First-principles data

At the r²SCAN level, a (100)-oriented cubic Rh2Gd surface (space group Fd-3m) shows a surface formation energy of 1.8 J/m^2.
At the PBEsol level, hexagonal Ir3PrB2 (space group P6/mmm) shows a modulus of rigidity of 91 GPa and an elastic modulus (E) of 244 GPa.
At the r²SCAN level, hexagonal Ga2Cu2ZrHf (space group P-6m2) shows an elongation of the Wulff shape of 1, a flatness of the equilibrium crystal habit of 1.14, a mean surface energy of the equilibrium morphology of 1.92 J/m^2, a formation energy of a 5-nanometer particle of -0.244 eV per atom and an equilibrium morphology sphericity of 0.95.
At the PBE0 level, monoclinic VAg3La2Ca3F18 (space group Pm) shows a maximum local magnetic moment of 1.50 μ_B, a μ_0M of 0.06 T and an energy of the lowest non-ferromagnetic order relative to the ferromagnetic state of 0.0 meV per magnetic atom.
At the HSE06 level, BeZnSi2As4 (space group I-42m) shows a calculated minimum vertical gap between the valence and conduction bands of 1.32 eV, a calculated fundamental gap including spin–orbit effects of 1.05 eV, a ρ of 4.44 g/cm^3 and an energy above the lowest-energy combination of other phases of 31 meV per atom.
At the r2SCANh level, La3GaO6 (space group Cmc21) shows a cell volume per atom of 16 Å^3/atom.
At the r²SCAN level, hexagonal GaAgTi4C2 (space group P63/mmc) shows a cell volume per atom of 14 Å^3/atom.
At the r2SCANh level, tetragonal TaRuO4 (space group I41md) shows a calculated minimum vertical gap between the valence and conduction bands of 1.55 eV, a ρ of 8.56 g/cm^3 and an energy above the lowest-energy combination of other phases of 7 meV per atom.